Within r2SCAN, S impurity in the (111) Σ7 twist grain boundary of FCC Cu (segregation site: most open Cu, boundary area per solute atom = 1.16 nm²) (remark: this method missed its lab check) is found to have an E$_{seg}$ vs. substitutional solute in bulk Cu (E$_{seg}$ < 0: segregation favored) of -0.52 eV.